DFT results

AlAs₂Ga₂Sb (I4̄m2, No. 119); GGA-PBEsol; bulk modulus B_0: 63 GPa